Calculated properties

1. polar o-phase of HfO2 (Pca2₁), lattice-matched to the polar phase's (101) plane under -3% biaxial strain, in its own preferred orientation by energy: DFT-r2SCAN (remark: not checked against measurements) energy relative to the polar Pca21 film 0.0 meV per formula unit
2. antipolar orthorhombic Pbca Hf0.5Zr0.5O2 with a magnesium cation fraction of 3.12% and a compensating oxygen-vacancy concentration of 1.56% of O sites, coherent with the (111) plane of the polar phase at -1% biaxial strain, in its own most stable orientation, one SQS supercell (Zr16Hf15MgO63): DFT (LDA) (remark: not checked against measurements) energy relative to the polar Pca21 film -15.4 meV per formula unit
3. t-phase HfO2 (P42/nmc) with 3.12% Sr (cation-site basis) and 1.56% compensating O vacancies (O-site basis), coherent with the (111) plane of the polar phase at +2% biaxial strain, in its own most stable orientation, one SQS supercell (Hf31SrO63): DFT-PBEsol (remark: the same calculation in r2SCAN+rVV10 missed its lab check; the tetragonal cell is distorted, and is tetragonal only on average) energy relative to the polar Pca21 film 15.9 meV per formula unit
4. orthorhombic ZrO2 (space group Pbca, antipolar), lattice-matched to the polar phase's (111) plane under -2% biaxial strain, in its own preferred orientation by energy: DFT-r2SCAN (remark: not checked against measurements) energy relative to the polar Pca21 film -17.0 meV per formula unit
5. polar orthorhombic (Pca21) HfO2 with uncompensated vacancies on 1.56% of the O sites, clamped to the polar phase's (111) plane at 0% biaxial strain, in its own lowest orientation, Hf32O63 cell: DFT (LDA) (remark: not checked against measurements) energy relative to the polar Pca21 film 0.0 meV per formula unit
6. Ce-doped t-HfO2 (P42/nmc, 6.25% Ce on cation sites), coherent with the (001) plane of the polar phase at 0% biaxial strain, in its own most stable orientation, one SQS supercell (Hf30Ce2O64): HSE06 on r2SCAN+rVV10 geometries (remark: the same calculation in r2SCAN+rVV10 missed its lab check) energy relative to the polar Pca21 film 68.0 meV per formula unit
7. Hf0.5Zr0.5O2:La (Pca2₁, 6.25% cation-site substitution, 1.56% of O sites vacant for charge balance), coherent with the (111) plane of the polar phase at 0% biaxial strain, in its own most stable orientation, one SQS supercell (Hf15Zr15La2O63): HSE06 on r2SCAN+rVV10 geometries (remark: not checked against measurements) energy relative to the polar Pca21 film 0.0 meV per formula unit
8. ZrO2:Sc (Pca2₁, 6.25% cation-site substitution, 1.56% of O sites vacant for charge balance), coherent with the (001) plane of the polar phase at +3% biaxial strain, in its own most stable orientation, one SQS supercell (Zr30Sc2O63): HSE06 on r2SCAN+rVV10 geometries (remark: not checked against measurements) energy relative to the polar Pca21 film -24.0 meV per formula unit